DFT results

When tellurium-site phosphorus (site 1 of 2) in Y8SbTe4Se3 (space group R-3m) (1 in 8) is calculated with HISS, the density of states within about 0.4 eV of the Fermi energy is 0.352 states/eV per atom.
We ran r2SCAN meta-GGA on a neutral tin-on-silver antisite (next to 2 Ag, 8 Pd and 2 Sn) in Pd6Ag5Sn (space group P2/m) (24-atom cell) and found that its density of states within about 0.4 eV of the Fermi energy is 0.297 states/eV per atom.
When a neutral nitrogen-site vacancy (next to 3 Hf and 3 Y) in Y2HfN3 (space group P-3m1) (24-atom cell) is calculated with r²SCAN+rVV10+SOC, the density of states within about 0.4 eV of the Fermi energy is 0.220 states/eV per atom.
When a neutral tantalum-site vacancy in Zr2TaGe2 (space group P4/mbm) (40-atom cell) is calculated with r²SCAN+D3(BJ), the density of states within about 0.4 eV of the Fermi energy is 0.477 states/eV per atom.
When Ge substituting for C (site 4 of 8) in Ta4MoSi3C8 (space group P3m1) (1 in 24) is calculated with r²SCAN+D3(BJ), the density of states within about 0.4 eV of the Fermi energy is 0.343 states/eV per atom.
We ran HSE06 hybrid DFT on a neutral indium-on-hafnium antisite in Hf2Zr2Co2In5 (space group P2/m) (33-atom cell) and found that its density of states within about 0.4 eV of the Fermi energy is 0.360 states/eV per atom.
When a neutral copper-site vacancy (next to 9 Cu and 3 Ge) in Cu5Ge (space group R32) (24-atom cell) is calculated with GGA-PBEsol, the density of states within about 0.4 eV of the Fermi energy is 0.286 states/eV per atom.
When antimony-site bismuth in Mg2RhNiSb2 (space group C2/c) (1 in 8) is calculated with optB86b-vdW, the density of states within about 0.4 eV of the Fermi energy is 0.572 states/eV per atom.
When hafnium-site zirconium (site 2 of 4) in Hf4S3Se4Te (space group P3m1) (25% Zr) is calculated with r2SCAN meta-GGA, the density of states within about 0.4 eV of the Fermi energy is 0.186 states/eV per atom.
When Mg3Y3Au2Ag (space group P-62m) is calculated with DFT-LDA, the density of states within about 0.4 eV of the Fermi energy is 0.793 states/eV per atom.
When a neutral Si vacancy (site 6 of 7) in Si7C4Ge3 (space group P1) (28-atom cell) is calculated with GGA-PBEsol (remark: doubtful: the cell, or its vacuum, may be too small for this result), the density of states within about 0.4 eV of the Fermi energy is 0.158 states/eV per atom.
When a neutral Ir-on-Pt antisite (next to 2 Ir and 10 Pt) in IrPt7 (space group Fm-3m) (32-atom cell) is calculated with r2SCAN meta-GGA, the density of states within about 0.4 eV of the Fermi energy is 1.425 states/eV per atom.
We ran TM on a neutral iridium-site vacancy (site 1 of 5) in ordered Hf0.75Ti0.25Ir3 (space group P4/mmm) (32-atom cell) and found that its density of states within about 0.4 eV of the Fermi energy is 0.775 states/eV per atom.
We ran HISS on Ag2SnBiTe4 (space group P2/m) and found that its density of states within about 0.4 eV of the Fermi energy is 0.205 states/eV per atom.
We ran GGA-PBEsol on a neutral Zr vacancy (site 2 of 2) in ZrCuAl (space group P-6m2) (36-atom cell) and found that its density of states within about 0.4 eV of the Fermi energy is 0.701 states/eV per atom.
When Nb3Mo3PtAl (space group R3) is calculated with OFR2, the density of states within about 0.4 eV of the Fermi energy is 1.061 states/eV per atom.
We ran GGA-PBEsol on a neutral osmium-site vacancy in CsCl-type OsSi (32-atom cell) and found that its density of states within about 0.4 eV of the Fermi energy is 0.262 states/eV per atom.
When oxygen-site chlorine in corundum-type V2O3 (1 in 24) is calculated with GGA-PBEsol (remark: doubtful: the cells may be in different spin or electronic states, so their differences needn't come from the stated change), the density of states within about 0.4 eV of the Fermi energy is 0.616 states/eV per atom, the spin polarization ratio near the Fermi energy is 24.09 %, the total magnetic moment per cell is 14.22 μ_B and the largest on-site spin moment is 1.127 μ_B.
When copper-site gold in Pd6CuAs (space group C2/m) (1 in 4) is calculated with r²SCAN+SOC, the density of states within about 0.4 eV of the Fermi energy is 0.725 states/eV per atom.
When Zr2Pt2TeS2Se5 (space group Pm) is calculated with rev-vdW-DF2, the density of states within about 0.4 eV of the Fermi energy is 0.188 states/eV per atom and the excess enthalpy over a mechanical mixture of Pm Zr2Pt2S3Se5 and Pm Zr2Pt2Te3Se5 is 60.88 meV atom⁻¹.
We ran HSE06 hybrid DFT on Nb2WGe2 (space group P4/mbm) and found that its density of states within about 0.4 eV of the Fermi energy is 0.468 states/eV per atom.
We ran GGA-PBEsol on nickel-site copper (site 3 of 4) in CaY3Ni8 (space group Cm) (1 in 24) and found that its density of states within about 0.4 eV of the Fermi energy is 0.745 states/eV per atom.
When Sr3Pt (space group R-3c) is calculated with SG4, the density of states within about 0.4 eV of the Fermi energy is 0.681 states/eV per atom.
We ran HSE06 hybrid DFT on a neutral copper-site vacancy in Mo5CuAl2 (space group P-4m2) (32-atom cell) and found that its density of states within about 0.4 eV of the Fermi energy is 0.423 states/eV per atom.
We ran GGA-PBEsol on TiV3O8 (space group Pm) and found that its density of states within about 0.4 eV of the Fermi energy is 0.352 states/eV per atom, its spin polarization ratio near the Fermi energy is 73.82 % and its largest on-site spin moment is 0.842 μ_B.
We ran r²SCAN+D3(BJ)-ATM on La3PdCu3 (space group Imm2) and found that its density of states within about 0.4 eV of the Fermi energy is 0.790 states/eV per atom.
We ran OFR2 on tantalum-site molybdenum in TaNb2Al (space group P4/mmm) (1 in 8) and found that its density of states within about 0.4 eV of the Fermi energy is 0.707 states/eV per atom.
When a neutral antimony-on-palladium antisite (site 3 of 3) in Ca2Pd3Sb4 (space group I4/mmm) (36-atom cell) is calculated with r²SCAN+SOC, the density of states within about 0.4 eV of the Fermi energy is 0.377 states/eV per atom.
We ran GGA-PBEsol on a neutral Al-on-Ru antisite (next to 6 Al, 2 P and 6 Ru) in Ru6Al5P (space group Immm) (24-atom cell) and found that its density of states within about 0.4 eV of the Fermi energy is 0.296 states/eV per atom.
When TlAuSe (space group C2/m) is calculated with r2SCAN meta-GGA, the density of states within about 0.4 eV of the Fermi energy is 0.083 states/eV per atom.
When HfZrTi2N4 (space group P4/mmm) is calculated with DFT-LDA, the density of states within about 0.4 eV of the Fermi energy is 0.434 states/eV per atom.
When Ag substituting for Au in Nb3Au2 (space group I4/mmm) (1 in 10) is calculated with r²SCAN-L, the density of states within about 0.4 eV of the Fermi energy is 0.661 states/eV per atom.